Simulation summary

| compound | space group | measured | method | remark | magnetization M [Bohr magnetons per atom] |
|---|---|---|---|---|---|
| Li2PtSi3 | Cmcm | - | DFT (r2SCAN) | - | 0.00 |
| ErCu2Si2 | I4/mmm | - | DFT (r2SCAN) | 4f moments left out | 0.00 |
| titanium diphosphide | C2/m | - | DFT (r2SCAN) | - | 0.00 |
| Pr6O6S5 | Amm2 | - | hybrid DFT (HSE06) | 4f moments left out | 0.00 |
| InGe2SbO8 | C2/c | - | DFT (r2SCAN) | - | 0.00 |
| PrCo2P2 | I4/mmm | - | DFT (r2SCAN) | 4f moments left out | 0.34 |
| SrLaBrF4 | R3m | - | r²SCAN+D3 | - | 0.00 |
| CaRe4Al8 | I4/mmm | - | DFT (r2SCAN) | - | 0.00 |
| HgIn2S4 | Fd-3m | - | r²SCAN+rVV10 | - | 0.00 |
| CuRuTa2S4 | P-1 | - | DFT (r2SCAN) | - | 0.00 |
| TlCl2 | I41/a | - | r²SCAN+rVV10 | - | 0.00 |
| ReAlSi | P4/nmm | - | DFT (LDA) | - | 0.00 |
| ErOs2 | Fd-3m | ErOs2 (P63/mmc): saturation moment per atom 1.77 μB | DFT (r2SCAN) | 4f moments left out | 0.00 |
| PtZnSn | F-43m | - | DFT (r2SCAN) | - | 0.00 |
| K2La2Bi2O | I4/mmm | - | r²SCAN+rVV10 | - | 0.00 |
| MgAlH5 | C2/c | - | DFT (r2SCAN) | - | 0.00 |
| LaPt6B2 | R-3m | - | DFT (r2SCAN) | - | 0.00 |
| Ba2PdSb | Fm-3m | - | DFT (r2SCAN) | - | 0.00 |
| PdAl3 | Cmcm | - | DFT (r2SCAN) | - | 0.00 |
| SrPdAs | P63/mmc | - | DFT (r2SCAN) | - | 0.00 |
| Th2ZnSb2N2 | P-4m2 | - | DFT (r2SCAN) | - | 0.00 |
| RbBaF3 | Pnma | - | DFT (r2SCAN) | - | 0.00 |
| ZrCu2Si2 | I4/mmm | - | DFT (r2SCAN) | - | 0.00 |
| CsCl-type ScRu | - | - | DFT (PBE) | - | 0.00 |